DFT results

Task: estimate the r2SCAN+rVV10 result for WMoN2 (space group Pmm2, orthorhombic) (ε_[010] = +1.5%, uniaxial).
Answer: volume 10.2 Å³ per atom

Q: What does r²SCAN give for Al2SiO5 (space group Cmcm, orthorhombic) (remark: doubtful: it includes the strain energy of another functional's geometry)?
A: The formation energy is -3.14 eV per atom.
When Al2SiO5 (sillimanite, Pnma) is measured, the formation enthalpy is -2587.8 kJ/mol (298 K, adjusted within uncertainties for consistency among polymorphs, calorimetry and phase equilibria).

Task: estimate the r²SCAN result for PdAu (space group R-3m, rhombohedral).
Answer: density of states within about 0.2 eV of the Fermi level 0.575 states/eV per atom and mean Fermi velocity 5.476 10⁵ m/s

Task: estimate the HSE06 result for CuYS2 (space group Pnma) (on the lattice of CuSbS2).
Answer: theoretical band gap 1.83 eV

Q: What does PBE give for Hf2NS (space group Pmm2, orthorhombic)?
A: The volume is 14.8 Å³ per atom.

Q: What does MACE-MPA-0+D3(BJ) (machine-learned potential) give for rutile SnO2 (space group P42/mnm, tetragonal) (+2.25% shear deformation between [100] and [001])?
A: The energy relative to the unstrained cell is 1.714 meV/atom and the shear stress is 1.978 GPa.

Q: What does r²SCAN give for HfSeTe (space group P63mc)?
A: The theoretical band gap is 0.34 eV.

Task: estimate the CHGNet 0.3.0 (machine-learned potential) result for α-BiFeO3 (ε_[1-100] = -2%, uniaxial).
Answer: energy relative to the unstrained cell 1.781 meV/atom and uniaxial stress, positive in tension -2.211 GPa

Task: estimate the PBEsol result for AuIn3 (space group Pm-3n) (on the lattice of AuTl3).
Answer: theoretical band gap 0.00 eV

Task: estimate the MACE-MPA-0 (machine-learned potential) result for Sc2AlBiO6 (space group R3).
Answer: elastic constant C44 60.15 GPa, Poisson's ratio (Hill average) 0.326, longitudinal speed of sound in a polycrystal 6.430 km/s, transverse speed of sound in a polycrystal 3.266 km/s and elastic Debye temperature 472.5 K

Q: What does mBJ give for LaScNb2O8 (space group I-4) (-3% uniaxial strain along [001])?
A: The hole mass (harmonic mean over directions) is 2.019 m_e.

Task: estimate the PBEsol result for HfZrO4 (space group Pc, monoclinic) ((001)-plane biaxial strain: -1.6%) (remark: without LO-TO splitting).
Answer: highest zone-center phonon 737 cm⁻¹

Task: estimate the vdW-DF2 result for Ir3Co3Al2 (space group P-6m2).
Answer: density of states within about 0.2 eV of the Fermi level 1.554 states/eV per atom, spin polarisation near the Fermi level -44.04 % and largest spin moment on one atom 1.542 μB

Q: What does PET-OMat-S (machine-learned potential) give for TaNbS5 (space group I4mm, tetragonal)?
A: The formation energy is -0.47 eV per atom.

Task: estimate the r²SCAN result for ZrTi3O8 (space group C222) (+2.4% biaxial strain in the (010) plane, other dimensions held).
Answer: electron effective mass 0.75 electron masses

Task: estimate the r²SCAN result for a nanosheet of HfSeO (remark: doubtful).
Answer: ionization energy 3.80 eV